rhombohedral AgKF$_2$ (R$\bar{3}$m)
functional: r2SCAN
volume: 21.1 Å³/atom